Simulation summary

- AsSbOS$_{2}$ (P4/nmm): HSE06+D3(BJ) formation energy from the elements -0.35 eV per atom
- NiMoF$_{6}$ (R-3): hybrid DFT (HSE06) formation energy from the elements -2.57 eV per atom
- NbIrPb (F-43m): PET-OMAD-S (machine-learned potential) formation energy from the elements -0.11 eV per atom
- Ag$_{2}$ZrF$_{6}$ (P-31m): DFT (LDA) (remark: doubtful: it includes the strain energy of another functional's geometry) formation energy from the elements -2.61 eV per atom
- TaVAl2 (P4/mmm): DFT (LDA) formation energy from the elements -0.19 eV per atom
- MgPb3SnS5 (R3m): DFT (LDA) formation energy from the elements -0.74 eV per atom
- LiScTe$_{2}$ (R-3m): PET-MAD-S 1.6 (machine-learned potential) formation energy from the elements -1.39 eV per atom
- RuNi4Al5 (P4/mmm): MACE-MPA-0 (machine-learned potential) formation energy from the elements -0.67 eV per atom
- In$_{2}$SnTe$_{2}$S$_{3}$ (P1): hybrid DFT (HSE06) (remark: doubtful: it includes the strain energy of another functional's geometry) formation energy from the elements -0.38 eV per atom
- TaSiC$_{2}$ (Pmn2$_{1}$): MACE-MPA-0 (machine-learned potential) formation energy from the elements 0.02 eV per atom
- WVN2 (P-6): DFT (r2SCAN) formation energy from the elements -0.84 eV per atom
- Ta$_{3}$Nb$_{2}$CN$_{4}$ (P3m1): SCAN (remark: doubtful: it includes the strain energy of another functional's geometry) formation energy from the elements -1.12 eV per atom
- Ba$_{4}$Cd$_{2}$Bi$_{3}$As (Cm): DFT (r2SCAN) formation energy from the elements -1.00 eV per atom
- CaSnS$_{2}$ (P4/mmm): RPA@r2SCAN formation energy from the elements -1.49 eV per atom
- ZrRhSi (Pnma): DFT-PBEsol formation energy from the elements -1.16 eV per atom
- Hf2CS MAX phase (P63/mmc): SevenNet-l3i5 (machine-learned potential) formation energy from the elements -1.38 eV per atom
- CsZnInBr6 (P312): DFT-PBEsol formation energy from the elements -1.20 eV per atom
- Zn2LaCu (F-43m): MACE-MPA-0 (machine-learned potential) formation energy from the elements -0.21 eV per atom
- HfTa$_{2}$NbC$_{4}$ (P4/mmm): DFT-PBEsol formation energy from the elements -0.76 eV per atom
- Ru$_{2}$CuAl$_{3}$ (Cmmm): RPA@r2SCAN formation energy from the elements -0.61 eV per atom
- GaAl$_{3}$As$_{4}$ (Pmm2): DFT (LDA) formation energy from the elements -0.45 eV per atom
- Mg$_{5}$Pt$_{3}$ (Cmmm): rev-vdW-DF2 (remark: doubtful: it includes the strain energy of another functional's geometry) formation energy from the elements -0.69 eV per atom
- Mg4S2SeTe (P4mm): DFT-PBEsol formation energy from the elements -1.20 eV per atom
- InTaO4 (I41md): DFT (LDA) (remark: doubtful: it includes the strain energy of another functional's geometry) formation energy from the elements -2.64 eV per atom